Hg2PaBr5 (I4/mmm, tetragonal) was studied in r2SCAN+rVV10, where its mean Bader basin volume (Hg) equals 37.3 Å³, its mean Bader basin volume (Pa) equals 19.7 Å³ and its mean Bader basin volume (Br) equals 38.6 Å³.
Within r²SCAN, K2Ca3Si3O10 (P-1, triclinic) is found to have a bulk modulus of 61 GPa.
Ca2LaZn2Ga2 (R-3m) was studied in r²SCAN, where its electrons per atom (filled shells, La 5d) equals 2.4, its band centre from the Fermi level (filled shells, La 5d) equals -2.02 eV, its electrons per atom (filled shells, La 4f) equals 0.1, its band centre from the Fermi level (filled shells, La 4f) equals -1.36 eV, its electrons per atom (filled shells, Zn 3d) equals 9.9 and its band centre from the Fermi level (filled shells, Zn 3d) equals -7.40 eV.
CuAsSe2 (Pnma) was studied in r2SCAN+rVV10, where its electron mass (along b) equals 0.14 m_e, its electron mass (along c) equals 1.2 m_e and its electron mass (along a) equals 3.7 m_e.
Within r2SCAN+rVV10 shifted to the HSE06 gap, K2NaInCl4 (P2/m, monoclinic) is found to have an onset of direct absorption at 1 per μm of 4.10 eV, a calculated onset above band gap of 0.21 eV, an onset of direct absorption at 10 per μm of 4.42 eV, a direct absorption at 589 nm of 0.00 per μm and an efficiency of an ideal solar cell 0.5 μm thick by direct absorption of 0.0 %.
Within r²SCAN, CuNi3Se6 (R3, rhombohedral) is found to have an interband ε2 (3 eV) of 8.5 and an interband ε2 (5 eV) of 3.7.
barium yttrium niobate (I4/m, tetragonal) was studied in r²SCAN, where its field gradient Vzz (Nb) equals 0.151 ×10²¹ V/m², its field gradient's asymmetry (Nb) equals 0.00, its quadrupole coupling size (Nb) equals 1.17 MHz and its highest NQR line (Nb) equals 0.195 MHz.
Hf5TiIn2 (I4/mmm) was studied in r²SCAN, where its mean interband ε2 from 800 to 2500 nm equals 29.
barium tetrahydroaluminate (R-3m, rhombohedral) was studied in r²SCAN, where its mean Bader charge (Ba) equals 1.55 e, its mean Bader charge (Al) equals 2.28 e and its mean Bader charge (H) equals -0.76 e.
YFeAl3 (Pnma) was studied in r²SCAN, where its mean spins with what they induce (Fe) equals 1.84 μB.
Within r²SCAN, CaNbPd6 (P4/mmm, tetragonal) is found to have a mean Bader basin volume (Ca) of 11.4 Å³, a mean Bader basin volume (Nb) of 12.7 Å³ and a mean Bader basin volume (Pd) of 17.5 Å³.
Within r²SCAN, La5Sn2Bi (I4/mcm, tetragonal) is found to have a mean Bader basin volume (La) of 29.3 Å³, a mean Bader basin volume (Sn) of 39.7 Å³ and a mean Bader basin volume (Bi) of 47.8 Å³.
Bi5Al3Br12 (R-3c, rhombohedral) was studied in r2SCAN+rVV10, where its mean electron effective mass equals 3.90 m_e.
Within r²SCAN, ZrSn3F10 (Cmcm) is found to have a formation energy of -2.93 eV/atom.
Sr2ZnInN (P21/m) was studied in r2SCAN+rVV10, where its plasma frequency equals 3.07 eV, its rms Fermi velocity equals 5.30 ×10⁵ m/s, its resistivity times mean free path equals 30.9 ×10⁻¹⁶ Ω m², its lowest plasma frequency equals 0.78 eV, its highest plasma frequency equals 4.41 eV and its resistivity times mean free path along best axis equals 18.2 ×10⁻¹⁶ Ω m².
Ba3Fe2ZrO9 (P-3m1, trigonal) was studied in r2SCAN+U, where its field gradient Vzz (Fe) equals 0.29 ×10²¹ V/m², its field gradient's asymmetry (Fe) equals 0.00, its field gradient Vzz (Zr) equals -0.92 ×10²¹ V/m², its field gradient's asymmetry (Zr) equals 0.00, its quadrupole coupling size (Zr) equals 3.93 MHz and its highest NQR line (Zr) equals 1.18 MHz.
Ca5Rh2 (C2/m) was studied in r²SCAN, where its states at the Fermi level equals 0.61 per eV per atom.
Zr5Mn4Rh (P4/mmm, tetragonal) was studied in r²SCAN, where its nearest neighbours (Zr–Rh) equals 2.83 Å and its nearest neighbours (Zr–Mn) equals 2.87 Å.
Within r2SCAN+rVV10, SrAu2Sb2 (P4/nmm, tetragonal) is found to have a mean Bader basin volume (Sr) of 20.5 Å³, a mean Bader basin volume (Au) of 26.6 Å³ and a mean Bader basin volume (Sb) of 26.8 Å³.
Within r2SCAN+rVV10, C14H4Cl2N2O6 (P21/c) is found to have a mean electron effective mass of 11.00 m_e.
Y6Mg3Zn (P2_1/m, monoclinic) was studied in r²SCAN, where its states at the Fermi level per eV per atom of its element (Y 4d) equals 1.29 and its states at the Fermi level per eV per atom of its element (Zn 3d) equals 0.021.
Within r2SCAN+U, ScTi2O5 (Cc, monoclinic) is found to have a net magnetic moment of 0.12 μB/atom.
Within r²SCAN, Tl2IrF6 (P-3m1, trigonal) is found to have a hole mass (in the ab plane) of 13 m_e.
Rb2CdUSe4 (P2/m) was studied in HSE06, where its calculated band gap equals 2.39 eV.
Within r²SCAN, Pt5SnSb (P4/mmm, tetragonal) is found to have a bulk modulus of 195 GPa.
Within r²SCAN, SrPd3Al2 (P6/mmm, hexagonal) is found to have an elastic constant (C11) of 167 GPa, an elastic constant (C12) of 63.3 GPa, an elastic constant (C13) of 77.7 GPa, an elastic constant (C33) of 213 GPa and an elastic constant (C44) of 52.5 GPa.
Within r2SCAN shifted to the HSE06 gap, KInAs2O7 (P-1, triclinic) is found to have an onset of direct absorption at 1 per μm of 5.14 eV, a calculated onset above band gap of 0.35 eV, an onset of direct absorption at 10 per μm of 6.07 eV, a direct absorption at 589 nm of 0.00 per μm and an efficiency of an ideal solar cell 0.5 μm thick by direct absorption of 0.0 %.
Ba2ScHO3 (P4/nmm) was studied in r²SCAN, where its mean Bader charge (Ba) equals 1.50 e, its mean Bader charge (Sc) equals 2.01 e, its mean Bader charge (O) equals -1.42 e and its mean Bader charge (H) equals -0.74 e.
Within r2SCAN+rVV10, KPb2ScCl8 (P2/m, monoclinic) is found to have an electron density of states mass of 1.5 m_e, an effective density of conduction states at 300 K of 4.5e+19 per cm³, a distance to the next conduction band of 0.21 eV, a hole mass of 1.7 m_e, a hole density of states mass of 2.0 m_e and an effective density of valence states at 300 K of 7.3e+19 per cm³.
Within r2SCAN+rVV10, Na2PuBr2Cl4 (C2/m, monoclinic) is found to have a sizes of spin moments (with spin-orbit coupling, Pu) of 3.69 μB and a net spin moment (with spin-orbit coupling) of 3.86 μB per formula unit.
C16H14CuIN2S3 (P-1, triclinic) was studied in r2SCAN+rVV10, where its elastic constant (C45) equals -0.1 GPa, its elastic constant (C46) equals 0.8 GPa and its elastic constant (C56) equals -1.1 GPa.
Zr2NiPdSn2 (Pm, monoclinic) was studied in HSE06, where its calculated band gap equals 0.41 eV.